First-principles data

rearranged form of amorphous SiO2 with F, one impact of a neutral 5 eV O atom, incident along the normal, aimed at a point 0.1 Å from the highest Si atom, on a line that passes 0.89 Å from F 0.8 Å above the top and 0.10 Å from Si 0.4 Å below the top, slab at 0 K, at the moment of the greatest force on the projectile by r2SCAN+rVV10 on r2SCAN geometries (remark: not checked against measurements; one trajectory, not a mean; a learned potential made the glass) → potential energy referenced to the undisturbed surface and a distant projectile 1.71 eV
the aqueous cleavage of the Si-O bond of Si(NH2)(OH)2-OSiH3 (a cluster model of silicon oxynitride) by OH⁻ with N(CH3)4⁺, 3 further explicit waters, etchant at 1 mol/L, its parts already together, associative path by LC-ωPBE-D3(BJ)/SMD//B3LYP-D4 (remark: this method missed its lab check) → TS4 Gibbs energy ΔG referenced to the separate reactants at 25 °C (Si–O bond rupture) 32.0 kJ mol⁻¹, product-complex free energy at 25 °C, referenced to the free reactants -10.9 kJ mol⁻¹
one O2 molecule on free-standing monolayer h-BN with a triangular 16-atom hole (ten B and six N) whose 12 rim atoms are replaced by O, the relaxed defect's two sides differ, and one is called the upper, in its physisorption well on the upper side by rev-vdW-DF2 on r2SCAN+rVV10 geometries → total magnetic moment 2 Bohr magnetons
3C-GaP, O substitutional on P neighboring a Si substitutional on Ga, charge -1, spin 1/2, about C1 symmetry, nucleus: P with 4 Ga at 2.35 to 2.57 Å, 5.22 Å from the atom with the most spin by HSE06 (remark: this charge is never the stable one; the isotropic part lacks core polarization) → ³¹P Fermi contact hyperfine constant 320 MHz, axial hyperfine parameter b of phosphorus-31 (with A∥ = a + 2b) 9.65 MHz
W_4 on hydroxylated monoclinic HfO₂(1̄11), terminal OH density 2.3 nm⁻², bridging OH density 2.3 nm⁻², lowest form found, unreacted with the surface by HSE06+D3(BJ)//r2SCAN+rVV10 (remark: the same calculation in r2SCAN+rVV10 missed its lab check; rests on an intact structure that is metastable against reacting with the surface) → Eb/n relative to isolated adatoms (positive = attractive) 2.37 eV, energy released per atom on forming the adsorbed cluster from free gas-phase atoms (positive if exothermic) 4.71 eV, splitting energy into 2-atom + 2-atom adsorbed clusters 4.63 eV
a shorted capacitor of polar (Pca21) Hf0.5Zr0.5O2 (111) between Ru(0001) electrodes, 6 cation planes thick, ordered alloy, hcp Ru strained to fit the film, abrupt single-domain model, polarization counted from cubic fluorite, with Al in place of the metal of the electrode's first plane at its top interface, polarized toward the top interface by r2SCAN+rVV10 (remark: not checked against measurements) → out-of-plane polarization at the film center normalized to the bulk value 90 %
cubic Al₂Pt in Fm3̄m, freestanding 0.49-nm-thick (100)-oriented thin film, 3 atomic layers, both faces Al-terminated by RPBE on rescaled r2SCAN geometries → DOS at EF 0.329 states/(eV atom)
aqueous-phase oxidation of Si(GeH₃)(OH)₂-GeH₃ (a model cluster for SiGe) with H₂O₂ at the Si-Ge bond, 4 further explicit waters, etchant at 1 mol/L, multistep oxidation by r2SCAN-D4/SMD//B3LYP-D4 (remark: this method missed its lab check; ωB97M-V's barriers for Ge and SiGe are far above those from measured etch rates) → largest free energy barrier at 25 °C measured from the reactants or any preceding minimum 52.3 kJ mol⁻¹, log10 of the Eyring rate constant per bond (s⁻¹) at 25 °C and 1 M etchant 3.6